DFT results

RPBE ΔSCF on r2SCAN+rVV10 geometries gives a surface Ru atom (bonded to H, 6 Al and 4 Ru; level with the adsorbate-free surface's top heavy atom) beside intact adsorbed (2,4-dimethylpentadienyl)(ethylcyclopentadienyl)ruthenium on clean RuAl(110) (coverage 1.00 × 10¹⁴ cm⁻²) (remark: its lab check passed, but had no case like this; partly dissociated, with a bond stretched by over 18%) a core-level Ru 3d5/2 binding-energy shift (relative to the substrate's own line) of -0.20 eV.